Simulation summary

Task: estimate the r2SCAN+rVV10 result for CF4 adsorbed on hydroxylated bixbyite Y2O3(111), with 3.1 bridging OH per nm² (coverage 0.52 per nm², intact).
Answer: q<sub>ads</sub> (Bader, net) -0.04 e and E<sub>vac</sub>(after adsorption) − E<sub>vac</sub>(before adsorption) -0.11 eV

Task: estimate the HSE06 on r2SCAN geometries result for a Zn atom (neighbours O at 1.89, 1.99, 2.01 and 2.02 Å; nearest metal Zn at 2.86 Å; 6.54 Å from the defect) at an O vacancy holding one H (charge 0; as H on metal; the missing O was bonded to 2 In and 1 Ga; nearest metals Ga at 2.1 Å, Ga at 2.3 Å, In at 2.5 Å, In at 2.7 Å and In at 3.4 Å) in glassy InGaZnO<sub>4</sub> (remark: not checked against measurements; a learned potential made the glass; it may ionize in a larger cell; the isotropic part lacks core polarization; this form is never the stable one in HSE06).
Answer: isotropic value of the ⁶⁷Zn hyperfine A tensor 30.1 MHz, ⁶⁷Zn hyperfine coupling A<sub>xx</sub> (smallest-magnitude principal value) 29.2 MHz, intermediate-magnitude principal value of the ⁶⁷Zn hyperfine tensor 29.4 MHz and ⁶⁷Zn hyperfine tensor eigenvalue of greatest magnitude 31.7 MHz